Computed values

formula  symmetry  system  functional  remark  result
zinc-blende GaSb  F-43m  interstitial Na, in the lowest form on its migration path  r2SCAN meta-GGA  not checked against measurements  isotropic principal value of the elastic dipole (positive if it expands the crystal) (charge +1, Fermi level at the valence band top) 6.1 eV
3C-GaP  -  Ru on the Ga site, ground-state structure at each charge state q  DD-r2SCAN  not checked against measurements  isotropic principal value of the elastic dipole (positive if it expands the crystal) (charge +1, Fermi level at the valence band top) -1.8 eV
zinc-blende ZnS  F-43m  Mn on Zn's site, in its lowest form at each charge  DD-r2SCAN  not checked against measurements  isotropic principal value of the elastic dipole (positive if it expands the crystal) (charge 0) 2.6 eV
c-BAs  -  Ni interstitial defect, in the energetically most favorable arrangement on its migration route  r2SCAN meta-GGA  not checked against measurements  isotropic principal value of the elastic dipole (positive if it expands the crystal) (charge 0) 7.0 eV
zinc-blende CdTe  F-43m  Sn on Cd's site, in its lowest form at each charge  HSE06 hybrid DFT  not checked against measurements  isotropic principal value of the elastic dipole (positive if it expands the crystal) (charge 0) 5.1 eV
B1 TaC  -  Rh on the Ta site  r2SCAN meta-GGA  not checked against measurements  isotropic principal value of the elastic dipole (positive if it expands the crystal) -1.3 eV